| crystal | system | theory | remark | result |
|---|---|---|---|---|
| initially bare GaAs(110), after adsorbing 6.7 HCl per nm² | 1.35 nm² cell | r2SCAN+rVV10 | a rebuilt layer, which a real surface needn't reach | mean Bader charge before modification of surface As bonded to 1 H of the added atoms -0.76 e; mean atoms-in-molecules (AIM) Bader charge after the modification for surface As having 1 added H in its coordination shell -0.29 e; d_bb(As–Ga), mean over intact back bonds, before modification, surface As bonded to 1 added H 2.454 angstrom; mean bond distance from surface As carrying 1 added H to its back-bonded Ga neighbors, intact bonds, after modification 2.439 angstrom |
| ruthenium (10-10) surface, bare before adsorption, with 6.5 × 10¹⁴ I atoms/cm² adsorbed | 0.92 nm^2 surface supercell | r2SCAN+rVV10 | its electronic state is in doubt; r2SCAN+rVV10's magnetism here may be an artefact | mean Bader charge before modification of surface Ru bonded to 1 I of the added atoms -0.04 e; mean atoms-in-molecules (AIM) Bader charge after the modification for surface Ru having 1 added I in its coordination shell 0.06 e; d_bb(Ru–Ru), mean over intact back bonds, before modification, surface Ru bonded to 1 added I 2.635 angstrom; d_bb(Ru–Ru), mean over intact back bonds, after modification, surface Ru bonded to 1 added I 2.636 angstrom |